Relaxed structures from a DFT study of the aqueous cleavage of the Si-N bond of Si(NH2)(OH)2-NH2 (a cluster model of silicon nitride) by two HF; 3 further explicit waters, its parts already together

They can include metastable forms and fragments. Learned potentials proposed many of the starting structures.

The reactants' complex (2 F, 14 H, 2 N, 5 O and 1 Si atoms, singlet), relaxed in B3LYP-D4 in a continuum of water:
24
pbc="F F F"
N -0.866 2.585 -1.792
Si -0.608 1.076 -1.101
O -0.393 -0.039 -2.261
O -1.762 0.763 -0.009
N 0.961 1.043 -0.14
F -1.606 -1.574 1.093
F -0.19 -1.213 2.894
O 0.565 1.411 2.652
O -0.321 -2.461 -1.038
O 2.103 -1.573 -0.082
H -1.217 3.369 -1.247
H -0.36 2.891 -2.62
H -0.343 -0.985 -1.965
H -1.759 -0.118 0.46
H 1.664 1.683 -0.529
H 1.41 0.095 -0.121
H -0.827 -1.396 2.087
H 0.267 0.49 2.822
H 0.819 1.312 0.862
H -0.196 1.965 2.882
H -0.875 -2.292 -0.235
H -0.614 -3.307 -1.41
H 1.332 -2.045 -0.473
H 2.817 -1.677 -0.728

The products' complex (2 F, 14 H, 2 N, 5 O and 1 Si atoms, singlet), relaxed in B3LYP-D4 in a continuum of water:
24
pbc="F F F"
N 0.975 -0.743 -0.442
Si 0.19 -0.094 -2.125
O 1.372 -1.014 -2.874
O -1.241 -0.82 -1.604
N -2.408 -0.004 0.871
F -0.511 0.348 -3.619
F -0.078 0.468 1.973
O 1.213 2.361 0.75
O 0.474 1.486 -1.735
O 1.253 -1.368 3.293
H 0.751 1.678 1.308
H 1.977 -0.536 -0.396
H 1.325 -0.993 -3.841
H -1.522 0.223 1.415
H 2.153 2.277 0.969
H -2.113 -0.344 -0.069
H 0.554 -0.348 0.416
H 0.735 -0.657 2.833
H -2.99 0.833 0.77
H -1.948 -0.778 -2.265
H -2.948 -0.731 1.352
H 0.89 -1.761 -0.373
H 0.811 1.744 -0.843
H 1.088 -1.226 4.236

An intermediate (2 F, 14 H, 2 N, 5 O and 1 Si atoms, singlet), relaxed in B3LYP-D4 in a continuum of water:
24
pbc="F F F"
N 0.55 -0.5 1.01
Si 0.64 1.238 0.144
O 1.738 0.745 -0.973
O -0.964 1.316 -0.15
N 0.829 3.049 -0.522
F -2.473 -0.712 0.06
F 1.215 1.809 1.575
O -0.902 -2.411 -1.086
O -1.956 -0.857 2.614
O 1.668 -1.82 -1.854
H 0.268 -1.259 0.377
H 1.456 -0.768 1.406
H -1.563 0.511 -0.056
H -2.259 -0.809 1.667
H -1.562 -1.789 -0.66
H 0.263 3.721 0.006
H -0.136 -0.518 1.783
H 1.772 -0.208 -1.25
H 1.797 3.383 -0.482
H 0.733 -2.074 -1.658
H 0.533 3.121 -1.501
H -2.337 -0.075 3.04
H -1.046 -3.273 -0.67
H 1.736 -1.82 -2.821

An intermediate (2 F, 14 H, 2 N, 5 O and 1 Si atoms, singlet), relaxed in B3LYP-D4 in a continuum of water:
24
pbc="F F F"
N -1.296 0.851 -0.138
Si -0.841 -1.038 0.005
O -0.103 -1.025 -1.572
O 0.693 -0.702 0.749
N -0.554 -2.958 0.207
F -1.551 -1.046 1.552
F -2.372 -1.39 -0.681
O 1.041 1.467 2.28
O 1.588 1.066 -2.24
O 1.251 2.853 -0.068
H 1.859 1.36 2.788
H -1.877 1.036 -0.96
H -0.729 -1.191 -2.29
H 1.417 -0.64 0.111
H 1.215 2.456 0.838
H -1.383 -3.505 -0.042
H -1.826 1.177 0.676
H 1.458 1.704 -1.508
H -0.312 -3.205 1.171
H 0.923 0.61 1.784
H 0.211 -3.29 -0.387
H 0.981 0.318 -2.027
H -0.47 1.457 -0.214
H 0.679 3.634 -0.035

An intermediate (2 F, 14 H, 2 N, 5 O and 1 Si atoms, singlet), relaxed in B3LYP-D4 in a continuum of water:
24
pbc="F F F"
N -0.15 1.467 -0.347
Si -1.369 0.345 0.207
O -2.888 0.847 0.69
O -0.957 -1.265 0.396
N -0.797 0.58 2.049
F 2.743 -1.504 0.119
F -1.895 0.088 -1.434
O -0.114 -1.169 -3.14
O 1.795 -0.085 -1.521
O 1.98 -0.248 2.416
H 0.268 2.111 0.324
H -0.381 1.983 -1.196
H -3.545 0.873 -0.021
H -1.079 -1.813 -0.392
H -1.341 -0.018 2.679
H -0.922 1.539 2.386
H 2.291 -0.708 1.605
H -0.845 -0.778 -2.617
H -0.248 -2.127 -3.081
H 1.217 -0.582 -2.157
H 1.144 0.52 -1.039
H 2.306 -0.884 -0.641
H 2.586 0.499 2.525
H 0.2 0.328 2.19

An intermediate (2 F, 14 H, 2 N, 5 O and 1 Si atoms, singlet), relaxed in B3LYP-D4 in a continuum of water:
24
pbc="F F F"
N 2.629 0.09 0.671
Si 0.677 0.196 0.844
O 0.543 -1.058 -0.43
O 0.584 1.4 -0.403
N -1.266 0.204 1.073
F 0.753 -1.091 1.964
F -0.942 -2.898 -0.478
O -2.799 -0.984 -1.434
O 0.846 1.395 2.079
O -1.245 1.121 -2.389
H -2.212 -1.735 -1.224
H 3.057 -0.363 1.484
H 0.539 -0.696 -1.328
H -0.257 -2.083 -0.423
H -2.217 -0.307 -1.853
H -1.795 -0.182 0.28
H 2.926 -0.441 -0.153
H -0.742 0.977 -3.204
H -1.603 1.16 1.213
H 0.656 2.305 -0.069
H -1.548 -0.329 1.901
H 3.049 1.021 0.597
H 0.927 1.025 2.968
H -0.561 1.274 -1.685

An intermediate (2 F, 14 H, 2 N, 5 O and 1 Si atoms, singlet), relaxed in B3LYP-D4 in a continuum of water:
24
pbc="F F F"
N 0.141 0.283 2.587
Si -0.421 -0.011 0.751
O 1.207 -0.176 0.291
O -0.591 -1.719 1.053
N -1.074 -0.234 -1.082
F -2.047 0.253 1.252
F 0.887 2.969 -1.125
O 0.106 -3.215 -1.094
O -0.363 1.795 0.478
O 1.978 0.81 -2.254
H -0.109 -2.728 -0.257
H 0.506 1.229 2.734
H 1.465 0.116 -0.606
H -1.217 2.235 0.597
H 1.066 -3.125 -1.19
H -0.797 0.528 -1.708
H 0.886 -0.369 2.849
H 1.589 1.673 -1.978
H -0.722 -1.106 -1.492
H -1.47 -1.965 1.375
H -2.097 -0.284 -1.114
H -0.622 0.15 3.257
H 0.289 2.399 -0.353
H 1.408 0.493 -2.971
